{"formula": "solid Bi(C3HF6O)3(py)2 (C3HF6O has SMILES [O-]C(C(F)(F)F)C(F)(F)F)", "case": "molecular crystal, space group P32, 3 formula units per primitive cell", "xc": "r²SCAN+rVV10//rev-vdW-DF2", "remark": "the same calculation in rev-vdW-DF2 missed its lab check on differences between like compounds; melting and decomposition are ignored; a very soft mode may overstate the entropy and pressure", "common logarithm of the equilibrium vapor pressure in Pa at 25 °C": -10.4, "common logarithm of the equilibrium vapor pressure in Pa at 125 °C": -2.7, "common logarithm of the equilibrium vapor pressure in Pa at 175 °C": -0.1, "common logarithm of the equilibrium vapor pressure in Pa at 225 °C": 1.9, "sublimation temperature at 1 Torr vapor pressure [K]": 504}
{"formula": "Al(acac)3 in the solid state", "case": "molecular crystal in the P21/c structure, primitive cell of 4 formula units", "xc": "PBE0-D4//rev-vdW-DF2", "remark": "the same calculation in rev-vdW-DF2 missed its lab check on differences between like compounds; melting and decomposition are ignored; this method overstates metal-organics' vapor pressures, on average over tenfold", "common logarithm of the equilibrium vapor pressure in Pa at 25 °C": -1.5, "common logarithm of the equilibrium vapor pressure in Pa at 75 °C": 1.5, "common logarithm of the equilibrium vapor pressure in Pa at 125 °C": 3.8, "common logarithm of the equilibrium vapor pressure in Pa at 175 °C": 5.5}
{"formula": "solid Cr(C6H5F)(CO)3 (C6H5F has SMILES Fc1ccccc1)", "case": "molecular crystal in the P21/c structure, primitive cell of 4 formula units", "xc": "r²SCAN-D4//rev-vdW-DF2", "remark": "the same calculation in rev-vdW-DF2 missed its lab check on differences between like compounds; melting and decomposition are ignored; this method overstates metal-organics' vapor pressures, on average over tenfold", "common logarithm of the equilibrium vapor pressure in Pa at 25 °C": -0.3, "common logarithm of the equilibrium vapor pressure in Pa at 75 °C": 2.0, "common logarithm of the equilibrium vapor pressure in Pa at 125 °C": 3.8, "sublimation temperature at 1 Torr vapor pressure [K]": 351}
{"formula": "Fe(C₇H₄F₆P)₂(s)", "case": "molecular crystal in the C2/c structure, primitive cell of 2 formula units", "xc": "r²SCAN-D4//rev-vdW-DF2", "remark": "the same calculation in rev-vdW-DF2 missed its lab check on differences between like compounds; melting and decomposition are ignored; this method overstates metal-organics' vapor pressures, on average over tenfold", "common logarithm of the equilibrium vapor pressure in Pa at 25 °C": -0.3, "common logarithm of the equilibrium vapor pressure in Pa at 50 °C": 1.0, "common logarithm of the equilibrium vapor pressure in Pa at 100 °C": 3.2, "common logarithm of the equilibrium vapor pressure in Pa at 150 °C": 4.9, "sublimation temperature at 1 Torr vapor pressure [K]": 346}
{"formula": "solid In2(C5H9O2)2(C4H9)4 (C5H9O2 has SMILES [O-]CC1CCCO1, C4H9 has SMILES [CH2-]C(C)C)", "case": "hypothetical molecular crystal isostructural with the Al analogue, space group P-1, 1 f.u. per primitive cell", "xc": "PBE0-D4//rev-vdW-DF2", "remark": "the same calculation in rev-vdW-DF2 missed its lab check on differences between like compounds; melting and decomposition are ignored; this method overstates metal-organics' vapor pressures, on average over tenfold", "common logarithm of the equilibrium vapor pressure in Pa at 25 °C": -4.3, "common logarithm of the equilibrium vapor pressure in Pa at 150 °C": 3.0, "common logarithm of the equilibrium vapor pressure in Pa at 200 °C": 4.8, "common logarithm of the equilibrium vapor pressure in Pa at 250 °C": 6.3, "sublimation temperature at 1 Torr vapor pressure [K]": 403}
{"formula": "solid Mg(C5Me5)(C2H12B2N)(thf) (C2H12B2N has SMILES [BH3-][N+]([BH3-])(C)C)", "case": "molecular crystal, space group P21/c, 4 formula units per primitive cell", "xc": "PBE0-D4//rev-vdW-DF2", "remark": "the same calculation in rev-vdW-DF2 missed its lab check on differences between like compounds; melting and decomposition are ignored; this method overstates metal-organics' vapor pressures, on average over tenfold", "common logarithm of the equilibrium vapor pressure in Pa at 25 °C": -0.7, "common logarithm of the equilibrium vapor pressure in Pa at 125 °C": 3.9, "common logarithm of the equilibrium vapor pressure in Pa at 175 °C": 5.5, "common logarithm of the equilibrium vapor pressure in Pa at 225 °C": 6.7, "sublimation temperature at 1 Torr vapor pressure [K]": 351}
{"formula": "solid Sn(C6H11S)4 (C6H11S has SMILES [S-]C1CCCCC1)", "case": "molecular crystal in the P42/n structure, primitive cell of 2 formula units", "xc": "r²SCAN+rVV10//rev-vdW-DF2", "remark": "the same calculation in rev-vdW-DF2 missed its lab check on differences between like compounds; melting and decomposition are ignored; a very soft mode may overstate the entropy and pressure", "common logarithm of the equilibrium vapor pressure in Pa at 25 °C": -10.4, "common logarithm of the equilibrium vapor pressure in Pa at 175 °C": 0.2, "common logarithm of the equilibrium vapor pressure in Pa at 225 °C": 2.3}
{"formula": "solid Zn(tmeda)(C8H4F3O2S)2 (C8H4F3O2S has SMILES O=C(C=C([O-])C(F)(F)F)c1cccs1)", "case": "molecular crystal, space group P21/c, 4 formula units per primitive cell", "xc": "rev-vdW-DF2", "remark": "this method missed its lab check on differences between like compounds; melting and decomposition are ignored; this method overstates metal-organics' vapor pressures, on average over tenfold; a very soft mode may overstate the entropy and pressure; this functional's sublimation energies depend on the pseudopotentials", "common logarithm of the equilibrium vapor pressure in Pa at 150 °C": 0.5}
{"formula": "Cu(acac)2 in the solid state", "case": "molecular crystal in the P21/c structure, primitive cell of 2 formula units", "xc": "r²SCAN+rVV10//rev-vdW-DF2", "remark": "the same calculation in rev-vdW-DF2 missed its lab check on differences between like compounds; melting and decomposition are ignored", "common logarithm of the equilibrium vapor pressure in Pa at 150 °C": 0.3}
{"formula": "solid Fe2(C2H4OSe2)(CO)6 (C2H4OSe2 has SMILES [Se-]COC[Se-])", "case": "molecular crystal, space group P21, 2 formula units per primitive cell, an ordered model of a disordered crystal", "xc": "r²SCAN+rVV10//rev-vdW-DF2", "remark": "the same calculation in rev-vdW-DF2 missed its lab check on differences between like compounds; melting and decomposition are ignored", "common logarithm of the equilibrium vapor pressure in Pa at 25 °C": -2.3, "common logarithm of the equilibrium vapor pressure in Pa at 75 °C": 0.5, "common logarithm of the equilibrium vapor pressure in Pa at 125 °C": 2.5, "sublimation temperature at 1 Torr vapor pressure [K]": 387}
{"formula": "solid Ti2(dmae)4(C2H4O2)2 (C2H4O2 has SMILES [O-]CC[O-])", "case": "molecular solid, space group: P-1, formula units per primitive cell: 1", "xc": "PBE0-D4//rev-vdW-DF2", "remark": "the same calculation in rev-vdW-DF2 missed its lab check on differences between like compounds; melting and decomposition are ignored; this method overstates metal-organics' vapor pressures, on average over tenfold", "common logarithm of the equilibrium vapor pressure in Pa at 25 °C": -4.5, "common logarithm of the equilibrium vapor pressure in Pa at 175 °C": 2.7, "common logarithm of the equilibrium vapor pressure in Pa at 225 °C": 4.2, "common logarithm of the equilibrium vapor pressure in Pa at 275 °C": 5.5, "sublimation temperature at 1 Torr vapor pressure [K]": 430}
{"formula": "Mo₂Cl₁₀(s)", "case": "molecular crystal in the P21/c structure, primitive cell of 4 formula units", "xc": "r²SCAN-D4//rev-vdW-DF2", "remark": "the same calculation in rev-vdW-DF2 missed its lab check on differences between like compounds; melting and decomposition are ignored; the crystal's vibrations may need more k-points; the crystal's electronic state is unsure", "common logarithm of the equilibrium vapor pressure in Pa at 25 °C": 1.4, "common logarithm of the equilibrium vapor pressure in Pa at 75 °C": 3.3, "common logarithm of the equilibrium vapor pressure in Pa at 125 °C": 4.8, "common logarithm of the equilibrium vapor pressure in Pa at 175 °C": 5.9, "sublimation temperature at 1 Torr vapor pressure [K]": 315}
{"formula": "solid Al2(C17H32N3)2(OMe)2(Me)2 (C17H32N3 has SMILES CCN(CC)C(=NC1CCCCC1)[N-]C1CCCCC1)", "case": "molecular crystal, space group C2/c, 2 formula units per primitive cell", "xc": "PBE0-D4//rev-vdW-DF2", "remark": "the same calculation in rev-vdW-DF2 missed its lab check on differences between like compounds; melting and decomposition are ignored; this method overstates metal-organics' vapor pressures, on average over tenfold", "common logarithm of the equilibrium vapor pressure in Pa at 25 °C": -7.0, "common logarithm of the equilibrium vapor pressure in Pa at 200 °C": 3.2, "common logarithm of the equilibrium vapor pressure in Pa at 250 °C": 4.9, "common logarithm of the equilibrium vapor pressure in Pa at 300 °C": 6.3, "sublimation temperature at 1 Torr vapor pressure [K]": 445}
{"formula": "solid OsF6", "case": "molecular crystal, space group Pnma, 4 formula units per primitive cell", "xc": "r²SCAN+rVV10//rev-vdW-DF2", "remark": "the same calculation in rev-vdW-DF2 missed its lab check on differences between like compounds; melting and decomposition are ignored; the crystal's vibrations may need more k-points; the crystal's electronic state is unsure; a free molecule's electronic state is unsure", "common logarithm of the equilibrium vapor pressure in Pa at -125 °C": -4.6, "common logarithm of the equilibrium vapor pressure in Pa at -75 °C": 0.1, "common logarithm of the equilibrium vapor pressure in Pa at -25 °C": 2.8, "common logarithm of the equilibrium vapor pressure in Pa at 25 °C": 4.6, "sublimation temperature at 1 Torr vapor pressure [K]": 233}
{"formula": "solid K4(OSiMe3)4", "case": "molecular crystal in the F-43c structure, primitive cell of 2 formula units", "xc": "rev-vdW-DF2", "remark": "this method missed its lab check on differences between like compounds; melting and decomposition are ignored; this method overstates metal-organics' vapor pressures, on average over tenfold; this functional's sublimation energies depend on the pseudopotentials", "common logarithm of the equilibrium vapor pressure in Pa at 25 °C": -11.1, "common logarithm of the equilibrium vapor pressure in Pa at 175 °C": -0.1, "common logarithm of the equilibrium vapor pressure in Pa at 225 °C": 2.0, "common logarithm of the equilibrium vapor pressure in Pa at 275 °C": 3.8, "sublimation temperature at 1 Torr vapor pressure [K]": 501}